DFT results

compound, space group, system, theory, remark, E_surf [J/m2]
In4Se3S2(20-1) surface, "C2/m, monoclinic", -, r2SCAN+rVV10, -, 0.3
Ni4Si(110) surface, "I4/m, tetragonal", spin-unpolarized, DFT-r2SCAN, -, 2.5
Zn3BeSe4(102) surface, "I-42m, tetragonal", -, r2SCAN+rVV10, -, 0.6
MgCr2Se4(311) surface, "Fd-3m, cubic", -, DFT-r2SCAN, may be polar, 0.8
Cd3ZnSe4(110) surface, "I-42m, tetragonal", -, r2SCAN+rVV10, -, 0.5
MnRh3(221) surface, "Pm-3m, cubic", -, r2SCAN+rVV10, -, 2.6
orthorhombic ZnGeN2(120) surface, "Pna21, orthorhombic", -, DFT-r2SCAN, -, 1.9
Zr3PbC(011) surface, "Cmcm, orthorhombic", -, DFT-r2SCAN, -, 1.6
ScHf(10-10) surface, "P-6m2, hexagonal", -, DFT-r2SCAN, -, 1.6
Ba5Ga5Sb(0001) surface, "P-6m2, hexagonal", -, DFT-r2SCAN, -, 0.4
Zn16VW7O32(110) surface, "C2, monoclinic", -, DFT-r2SCAN, -, 0.4
CaAu(150) surface, "Cmcm, orthorhombic", -, DFT-r2SCAN, -, 0.8
Ni4AuAl3, P4/mmm, "(113) surface, no spin", DFT-r2SCAN, perhaps lowered by a distortion, 1.8
KLi2BN2(112) surface, "I4/mmm, tetragonal", -, DFT-r2SCAN, -, 0.6
Fe6AlSn(201) surface, "P4/mmm, tetragonal", -, DFT-r2SCAN, -, 1.9
NaGe3Te4(201) surface, "Cmmm, orthorhombic", -, r2SCAN+rVV10, -, 0.3